Within GGA-PBEsol, the (001) surface of FrGaS2 (space group C2/c) (10.9 Å film) is found to have an EA of 2.72 eV. Within r²SCAN, a (11-20)-oriented In2Al3P4Sb surface (space group R3m, No. 160) (8.2 Å thick) is found to have an EA of 4.03 eV.